Calculated properties

DFT (PBEsol) predicts that TaWC2 in R-3m (+1.6% uniaxial strain along [1-100], other dimensions held) has an average nearest-neighbour interatomic distance of 2.198 Å, a minimum first-shell coordination distance d_min of W of 2.192 Å and a longest center-to-vertex distance in the W coordination polyhedron of 2.210 Å. r2SCAN meta-GGA gives yttrium(III) oxide in #114 ((110) in-plane biaxial strain of +2.4%, no out-of-plane cell relaxation) an average nearest-neighbour interatomic distance of 2.186 Å, a minimum first-shell coordination distance d_min of Y of 2.172 Å and a longest center-to-vertex distance in the Y coordination polyhedron of 2.363 Å. DFT (PBEsol) predicts that a free-standing 2D crystal of indium(III) chloride has an average nearest-neighbour interatomic distance of 2.529 Å, a distance between the outermost atomic planes of 2.895 Å, a lattice parameter a of 6.441 Å and a mean bond length between the Cl site and its 2 nearest neighbours of 2.529 Å. DFT (PBEsol) predicts that CsCl-type ruthenium aluminide ((111) in-plane biaxial strain of +2%, no out-of-plane cell relaxation) has an average nearest-neighbour interatomic distance of 2.577 Å, a minimum first-shell coordination distance d_min of Ru of 2.577 Å and a longest center-to-vertex distance in the Ru coordination polyhedron of 2.623 Å. DFT (PBEsol) predicts that alpha-ZrSi in Pnma (+3% biaxial strain in the (001) plane, other dimensions held) has an average nearest-neighbour interatomic distance of 2.636 Å, a minimum first-shell coordination distance d_min of Si of 2.516 Å and a longest center-to-vertex distance in the Si coordination polyhedron of 2.954 Å. DFT (PBEsol) gives Zr3GeO8 in #12 (keeping the Sn3GeO8 lattice) an average nearest-neighbour interatomic distance of 1.960 Å and a mean bond length between the Zr site and its 6 nearest neighbours of 2.073 Å. DFT (PBEsol) gives β-gallia in #12 ([001], [010] shear strain component = +1.12%) an average nearest-neighbour interatomic distance of 1.868 Å, a minimum first-shell coordination distance d_min of O of 1.839 Å and a longest center-to-vertex distance in the O coordination polyhedron of 2.093 Å. DFT (PBEsol) gives NiYC2 in #38 (keeping the LaNiC2 lattice) an average nearest-neighbour interatomic distance of 1.857 Å and a mean bond length between the Y site and its 14 nearest neighbours of 2.906 Å.